* gas-phase ligand exchange between Ti(CH3)Cl3 and SiH2Cl2 to form TiCl4 and SiH2ClCH3: transition-state theory with Eckart tunneling on PBE0-D3(BJ)//ωB97X-D3(BJ) (remark: not checked against measurements) log10 of the rate constant in cm³ molecule⁻¹ s⁻¹ (100 °C, high-pressure limit) -30.0, log10 of the rate constant in cm³ molecule⁻¹ s⁻¹ (200 °C, high-pressure limit) -27.1, log10 of the rate constant in cm³ molecule⁻¹ s⁻¹ (300 °C, high-pressure limit) -25.1, log10 of the rate constant in cm³ molecule⁻¹ s⁻¹ (400 °C, high-pressure limit) -23.7
* perovskite SrTiO3 with 2 In substituting for Ti and 1 O vacancy per 8 formula units, most favorable arrangement found, cell and ions relaxed, space group P1, pseudo-cubic axes with a ≤ b ≤ c, monodomain fixed-strain response at 0 K: DFT (PBEsol) (remark: the same calculation in r2SCAN+rVV10 missed its lab check; the cell is polar, so this may be a frozen ferroelectric's response; omits the quantum motion that keeps real SrTiO3 non-polar) lowest principal static permittivity 40.3, middle principal static permittivity 124, highest principal static permittivity 133